hydrogen interstitial (H_i) in the vicinity of the monolayer WSe2/a-HfO2 interface, 0.4 Å from interface 2 on the monolayer WSe2 side, q = +1: bonded to 1 O, q = -1: bonded to 2 Hf; HSE06+D3(BJ) (remark: one site in one model; one charge is only metastable; this method missed its lab check); transition level above valence band of monolayer WSe2 (+1/0) 3.55 eV; transition level below conduction band of monolayer WSe2 (+1/0) -1.80 eV; transition level above valence band of amorphous HfO2 (+1/0) 5.83 eV; transition level below conduction band of amorphous HfO2 (+1/0) -0.28 eV
O vacancy near the interface between amorphous Al2O3 and monolayer WSe2, Al2O3 on top, d = 3.8 Å from interface 2 into a-Al2O3, local coordination 3 × Al; r²SCAN+rVV10 (remark: one site in one model; a metastable level in HSE06; a nearby site is lower; a lower state of another sort isn't counted; the same calculation in HSE06 missed its lab check); transition level above valence band of monolayer WSe2 (+1/0) 1.14 eV
N vacancy near the h-BN/monolayer WSe2 interface, 1.9 Å into the h-BN from interface 1; HSE06+D3(BJ) (remark: one site in one model; one charge is only metastable; includes a wider rearrangement of the stack; this method missed its lab check); transition level above valence band of monolayer WSe2 (0/-1) 2.23 eV